Computed values

Crystal & Case & Method & Vibrational frequency of H in the fixed host (lowest of three modes) [cm⁻¹] & Vibrational frequency of H in the fixed host (middle of three modes) [cm⁻¹] & Vibrational frequency of H in the fixed host (highest of three modes) [cm⁻¹] \\
\hline
interstitial H in the subsurface of Si/Ti-terminated TiSi(210) & axes b < c < a, the most weakly bound atom of an adsorbed layer of 10.3 H atoms/nm² (10 per cell), with the others left on the surface, most stable site 2.15 to 4.3 Å deep & rev-vdW-DF2 & 753 & 933 & 1075 \\